With r2SCAN shifted to the HSE06 gap, we obtain for monoclinic strontium tantalum oxynitride in Pc, no. 7 a calculated excess of the optical onset over the energy gap of 0.27 eV, a photon energy at which the direct absorption coefficient reaches 10 μm⁻¹ of 3.15 eV, an optical absorption coefficient for vertical transitions at a wavelength of 589 nm of 0.00 per μm and a maximum theoretical PV efficiency for a 0.5-micrometer-thick absorber (direct absorption only) of 5.9 %. With r2SCAN+rVV10 shifted to the HSE06 gap, we obtain for orthorhombic CaGa2Te4 in Cccm, no. 66 a calculated excess of the optical onset over the energy gap of 1.26 eV, a photon energy at which the direct absorption coefficient reaches 10 μm⁻¹ of 2.49 eV, an optical absorption coefficient for vertical transitions at a wavelength of 589 nm of 0.45 per μm and a maximum theoretical PV efficiency for a 0.5-micrometer-thick absorber (direct absorption only) of 6.9 %. Calculations on monoclinic In2Se5 in C2/m, no. 12 with r2SCAN+rVV10 shifted to the HSE06 gap yield a calculated excess of the optical onset over the energy gap of 0.38 eV, a photon energy at which the direct absorption coefficient reaches 10 μm⁻¹ of 2.32 eV, an optical absorption coefficient for vertical transitions at a wavelength of 589 nm of 2.2 per μm and a maximum theoretical PV efficiency for a 0.5-micrometer-thick absorber (direct absorption only) of 19.3 %. Calculations on CaSn4Te5 in I4/mmm with r2SCAN+rVV10 shifted to the HSE06 gap yield a calculated excess of the optical onset over the energy gap of 0.09 eV, a photon energy at which the direct absorption coefficient reaches 10 μm⁻¹ of 0.98 eV, an optical absorption coefficient for vertical transitions at a wavelength of 589 nm of 95 per μm and a maximum theoretical PV efficiency for a 0.5-micrometer-thick absorber (direct absorption only) of 15.4 %. With r2SCAN shifted to the HSE06 gap+SOC, we obtain for Cs4USe5 in I4 a calculated excess of the optical onset over the energy gap of 0.16 eV, a photon energy at which the direct absorption coefficient reaches 10 μm⁻¹ of 2.36 eV, an optical absorption coefficient for vertical transitions at a wavelength of 589 nm of 0.39 per μm and a maximum theoretical PV efficiency for a 0.5-micrometer-thick absorber (direct absorption only) of 22.4 %. With r2SCAN shifted to the HSE06 gap, we obtain for AgZr(BO3)2 in C2/c a calculated excess of the optical onset over the energy gap of 0.07 eV, a photon energy at which the direct absorption coefficient reaches 10 μm⁻¹ of 1.88 eV and a maximum theoretical PV efficiency for a 0.5-micrometer-thick absorber (direct absorption only) of 24.2 %. Calculations on monoclinic CsKGeSe2S in C2/m, no. 12 with r2SCAN+rVV10 shifted to the HSE06 gap yield a calculated excess of the optical onset over the energy gap of 0.46 eV, a photon energy at which the direct absorption coefficient reaches 10 μm⁻¹ of 3.52 eV, an optical absorption coefficient for vertical transitions at a wavelength of 589 nm of 0.00 per μm and a maximum theoretical PV efficiency for a 0.5-micrometer-thick absorber (direct absorption only) of 5.8 %. Calculations on trigonal HgInSI in P3m1, no. 156 with r2SCAN+rVV10 shifted to the HSE06 gap yield a calculated excess of the optical onset over the energy gap of 0.07 eV, a photon energy at which the direct absorption coefficient reaches 10 μm⁻¹ of 3.04 eV, an optical absorption coefficient for vertical transitions at a wavelength of 589 nm of 3.4 per μm and a maximum theoretical PV efficiency for a 0.5-micrometer-thick absorber (direct absorption only) of 28.2 %. Calculations on orthorhombic OsBr2Cl2 in Cmmm, no. 65 with r2SCAN+rVV10 shifted to the HSE06 gap yield a calculated excess of the optical onset over the energy gap of 0.27 eV, a photon energy at which the direct absorption coefficient reaches 10 μm⁻¹ of 2.46 eV, an optical absorption coefficient for vertical transitions at a wavelength of 589 nm of 1.8 per μm and a maximum theoretical PV efficiency for a 0.5-micrometer-thick absorber (direct absorption only) of 18.3 %. Calculations on tetragonal Cs2SeBr4Cl2 in I4/mmm, no. 139 with r2SCAN+rVV10 shifted to the HSE06 gap yield a calculated excess of the optical onset over the energy gap of 0.38 eV, a photon energy at which the direct absorption coefficient reaches 10 μm⁻¹ of 3.00 eV, an optical absorption coefficient for vertical transitions at a wavelength of 589 nm of 0.00 per μm and a maximum theoretical PV efficiency for a 0.5-micrometer-thick absorber (direct absorption only) of 4.7 %. Calculations on rhombohedral aluminum telluride in R3, no. 146 with r2SCAN+rVV10 shifted to the HSE06 gap yield a calculated excess of the optical onset over the energy gap of 0.66 eV, a photon energy at which the direct absorption coefficient reaches 10 μm⁻¹ of 3.06 eV, an optical absorption coefficient for vertical transitions at a wavelength of 589 nm of 1.1 per μm and a maximum theoretical PV efficiency for a 0.5-micrometer-thick absorber (direct absorption only) of 17.5 %. Calculations on orthorhombic Ag2ScAlSe4 in Pmn21, no. 31 with r2SCAN+rVV10 shifted to the HSE06 gap yield a calculated excess of the optical onset over the energy gap of 0.27 eV, a photon energy at which the direct absorption coefficient reaches 10 μm⁻¹ of 3.35 eV, an optical absorption coefficient for vertical transitions at a wavelength of 589 nm of 0.00 per μm and a maximum theoretical PV efficiency for a 0.5-micrometer-thick absorber (direct absorption only) of 4.8 %. With r2SCAN+rVV10 shifted to the HSE06 gap, we obtain for monoclinic Rb2Li2CeSe4 in C2/m, no. 12 a calculated excess of the optical onset over the energy gap of 0.37 eV, a photon energy at which the direct absorption coefficient reaches 10 μm⁻¹ of 2.52 eV, an optical absorption coefficient for vertical transitions at a wavelength of 589 nm of 0.085 per μm and a maximum theoretical PV efficiency for a 0.5-micrometer-thick absorber (direct absorption only) of 15.1 %. Calculations on triclinic RbAg2NbBr8 in P-1, no. 2 with r2SCAN+rVV10 shifted to the HSE06 gap yield a calculated excess of the optical onset over the energy gap of 0.00 eV, a photon energy at which the direct absorption coefficient reaches 10 μm⁻¹ of 1.31 eV, an optical absorption coefficient for vertical transitions at a wavelength of 589 nm of 20 per μm and a maximum theoretical PV efficiency for a 0.5-micrometer-thick absorber (direct absorption only) of 24.6 %. Calculations on C4H8N16O2 in P-1 with r2SCAN+rVV10 shifted to the HSE06 gap yield a calculated excess of the optical onset over the energy gap of 0.05 eV, a photon energy at which the direct absorption coefficient reaches 10 μm⁻¹ of 2.57 eV, an optical absorption coefficient for vertical transitions at a wavelength of 589 nm of 0.00 per μm and a maximum theoretical PV efficiency for a 0.5-micrometer-thick absorber (direct absorption only) of 11.9 %. With r2SCAN shifted to the HSE06 gap+SOC, we obtain for monoclinic C6H20I4N2O2Pb in P21/c, no. 14 a calculated excess of the optical onset over the energy gap of 0.00 eV, a photon energy at which the direct absorption coefficient reaches 10 μm⁻¹ of 2.59 eV, an optical absorption coefficient for vertical transitions at a wavelength of 589 nm of 3.8 per μm and a maximum theoretical PV efficiency for a 0.5-micrometer-thick absorber (direct absorption only) of 27.0 %. Calculations on BaMn3Ti18O38 in P-1 with r2SCAN+U shifted to the HSE06 gap yield a calculated excess of the optical onset over the energy gap of 0.07 eV, a photon energy at which the direct absorption coefficient reaches 10 μm⁻¹ of 1.50 eV, an optical absorption coefficient for vertical transitions at a wavelength of 589 nm of 5.3 per μm and a maximum theoretical PV efficiency for a 0.5-micrometer-thick absorber (direct absorption only) of 29.9 %. Calculations on Li3NiCr3S8 in R-3m with r2SCAN shifted to the HSE06 gap yield a calculated excess of the optical onset over the energy gap of 0.35 eV, a photon energy at which the direct absorption coefficient reaches 10 μm⁻¹ of 1.62 eV, an optical absorption coefficient for vertical transitions at a wavelength of 589 nm of 18 per μm and a maximum theoretical PV efficiency for a 0.5-micrometer-thick absorber (direct absorption only) of 20.6 %. With r2SCAN+rVV10 shifted to the HSE06 gap, we obtain for orthorhombic Rb2TaNiS4 in Fddd, no. 70 a calculated excess of the optical onset over the energy gap of 0.00 eV, a photon energy at which the direct absorption coefficient reaches 10 μm⁻¹ of 2.57 eV, an optical absorption coefficient for vertical transitions at a wavelength of 589 nm of 0.00 per μm and a maximum theoretical PV efficiency for a 0.5-micrometer-thick absorber (direct absorption only) of 7.9 %. With r2SCAN shifted to the HSE06 gap+SOC, we obtain for orthorhombic Cs2RbInBi2 in Ibam, no. 72 a calculated excess of the optical onset over the energy gap of 0.08 eV, a photon energy at which the direct absorption coefficient reaches 10 μm⁻¹ of 1.33 eV, an optical absorption coefficient for vertical transitions at a wavelength of 589 nm of 24 per μm and a maximum theoretical PV efficiency for a 0.5-micrometer-thick absorber (direct absorption only) of 9.3 %. Calculations on monoclinic C16H12Cl4N2O2 in C2/c, no. 15 with r2SCAN+rVV10 shifted to the HSE06 gap yield a calculated excess of the optical onset over the energy gap of 0.03 eV, a photon energy at which the direct absorption coefficient reaches 10 μm⁻¹ of 2.81 eV, an optical absorption coefficient for vertical transitions at a wavelength of 589 nm of 0.00 per μm and a maximum theoretical PV efficiency for a 0.5-micrometer-thick absorber (direct absorption only) of 11.8 %. With r2SCAN+rVV10 shifted to the HSE06 gap, we obtain for CsSmTe2 in R-3m (remark: 4f levels left out) a calculated excess of the optical onset over the energy gap of 0.83 eV, a photon energy at which the direct absorption coefficient reaches 10 μm⁻¹ of 2.78 eV, an optical absorption coefficient for vertical transitions at a wavelength of 589 nm of 0.00 per μm and a maximum theoretical PV efficiency for a 0.5-micrometer-thick absorber (direct absorption only) of 5.6 %. With r2SCAN shifted to the HSE06 gap, we obtain for monoclinic Ba2Cu2PuS5 in C2/m, no. 12 a calculated excess of the optical onset over the energy gap of 0.51 eV, a photon energy at which the direct absorption coefficient reaches 10 μm⁻¹ of 1.47 eV, an optical absorption coefficient for vertical transitions at a wavelength of 589 nm of 16 per μm and a maximum theoretical PV efficiency for a 0.5-micrometer-thick absorber (direct absorption only) of 16.2 %. Calculations on orthorhombic Ba2LaMnSe5 in Cmc21, no. 36 with r2SCAN+rVV10 shifted to the HSE06 gap yield a calculated excess of the optical onset over the energy gap of 0.05 eV, a photon energy at which the direct absorption coefficient reaches 10 μm⁻¹ of 0.84 eV, an optical absorption coefficient for vertical transitions at a wavelength of 589 nm of 8.8 per μm and a maximum theoretical PV efficiency for a 0.5-micrometer-thick absorber (direct absorption only) of 22.8 %.